Computed values

We ran r2SCAN on the Y-Cu-Pd-Ga compound Y$_3$Cu$_3$PdGa$_4$ (#44) and found that its average distance from Cu to its 6 nearest neighbors is 2.628 Å.